DFT results

We ran HSE06+BSE on tetragonal MgSnO2 (space group I4mm, No. 107) (biaxial ε∥ = -0.5%, (100) plane) and found that its BSE refractive index at 589 nm is 2.338.
We ran HSE06+BSE on rhombohedral LaGaO3 (space group R-3c) (+2.4% biaxial strain in the (0001) plane) and found that its BSE refractive index at 589 nm is 2.202.
We ran G0W0+BSE on monoclinic Y2Ge2O7 (space group C2/m, No. 12) and found that its BSE refractive index at 589 nm is 1.870. Experiment gives Y2Ge2O7 (P41212) a refractive index of 1.84.
When B3 BeS (biaxial ε∥ = -1%, (110) plane) is calculated with G0W0+BSE, the BSE refractive index at 589 nm is 2.466.
When orthorhombic MgGeN2 is calculated with HSE06+BSE, the BSE refractive index at 589 nm is 2.320.
When tetragonal AlB4N5 (space group I-4, No. 82) (P = 8 GPa) is calculated with HSE06+BSE, the BSE refractive index at 589 nm is 2.143.
When B3 BeSe (biaxial ε∥ = +3%, (001) plane) is calculated with HSE06+BSE, the BSE refractive index at 589 nm is 2.648.
When tetragonal Ga2AlBN4 (space group P-42m, No. 111) (+0.75% shear, axes [100] and [001]) is calculated with HSE06+BSE, the BSE refractive index at 589 nm is 2.401.
We ran HSE06+BSE on rhombohedral InAlO3 (space group R-3, No. 148) (constrained to the GaAlO3 lattice) and found that its BSE refractive index at 589 nm is 1.961.
When monoclinic CdCN2 (space group C2/m, No. 12) is calculated with HSE06+BSE, the BSE refractive index at 589 nm is 2.191.
When A-type Y2O3 (space group P-3m1, No. 164) (+2.25% [1-100] uniaxial strain) is calculated with HSE06+BSE, the BSE refractive index at 589 nm is 2.171. In experiments on unstrained Y2O3 (cubic, Ia-3), the refractive index is 1.859 (ceramic, at 4000 nm).
We ran HSE06+BSE on zinc-blende AlP (space group F-43m, No. 216) (biaxial ε∥ = +0.5%, (110) plane) and found that its BSE refractive index at 589 nm is 3.118. In the lab, unstrained AlP (zincblende, F-43m) shows a refractive index of 3 (300 K).
When SbAsO4 (space group I41/a) is calculated with HSE06+BSE, the BSE refractive index at 589 nm is 2.528.
When orthorhombic ZrGeO4 (space group Cmmm, No. 65) is calculated with HSE06+BSE, the BSE refractive index at 589 nm is 2.144.
When MgO (space group Fm-3m) (+2.25% uniaxial strain along [111]) is calculated with HSE06+BSE, the BSE refractive index at 589 nm is 1.855. In the lab, unstrained MgO (Fm-3m) shows a refractive index of 1.74 (mean index).
We ran HSE06+BSE on orthorhombic ScInN2 (space group Pmmn, No. 59) (P = 4 GPa) and found that its BSE refractive index at 589 nm is 2.968.
When trigonal MgZnS2 (space group P3m1, No. 156) ([1-100] axis strained by +3%, remaining dimensions unchanged) is calculated with HSE06+BSE, the BSE refractive index at 589 nm is 2.412.
When Mg2SCl2 (space group R-3m) is calculated with HSE06+BSE, the BSE refractive index at 589 nm is 2.086.
When SrTa2O6 (space group P4/mmm) is calculated with HSE06+BSE, the BSE refractive index at 589 nm is 2.293.
When cubic Sr3SiO5 (space group P-43m, No. 215) is calculated with G0W0+BSE, the BSE refractive index at 589 nm is 1.822. In experiments on Sr3SiO5 (P4/ncc), the refractive index is 1.795 (at 589 nm, greatest principal value).
We ran HSE06+BSE on tetragonal BeAg2I4 (space group I-42m, No. 121) and found that its BSE refractive index at 589 nm is 2.287.
We ran HSE06+BSE on rhombohedral MgZnO2 (space group R3m, No. 160) (P = 2 GPa) and found that its BSE refractive index at 589 nm is 2.022.
When tetragonal Ba2HFI2 (space group P-4m2, No. 115) ([110] axis strained by +1.6%, remaining dimensions unchanged) is calculated with HSE06+BSE, the BSE refractive index at 589 nm is 2.245.
We ran HSE06+BSE on triclinic Na2Al2Se3S (space group P1, No. 1) and found that its BSE refractive index at 589 nm is 2.367.
When MgIn2SnO6 (space group R3) is calculated with HSE06+BSE, the BSE refractive index at 589 nm is 2.098.
We ran HSE06+BSE on cubic Zn6TiO8 (space group Fm-3m, No. 225) and found that its BSE refractive index at 589 nm is 2.199.
When Mg2CdZnO4 (space group R-3m) (at 10 GPa) is calculated with HSE06+BSE, the BSE refractive index at 589 nm is 1.995.
We ran G0W0+BSE on tetragonal Na3BrI2 (space group I4/mmm, No. 139) and found that its BSE refractive index at 589 nm is 1.856.
We ran HSE06+BSE on ferroelectric orthorhombic ZrO2 and found that its BSE refractive index at 589 nm is 2.346. As measured, ZrO2 (phase not stated) has a refractive index of 2.13.
When monoclinic MgSbO2F (space group P21/m, No. 11) (+2% [001] uniaxial strain) is calculated with HSE06+BSE, the BSE refractive index at 589 nm is 2.206.
We ran G0W0+BSE on rhombohedral ZnAl2GeO6 (space group R3, No. 146) and found that its BSE refractive index at 589 nm is 1.870.
We ran HSE06+BSE on rhombohedral SrHfO3 (space group R-3c, No. 167) and found that its BSE refractive index at 589 nm is 2.069.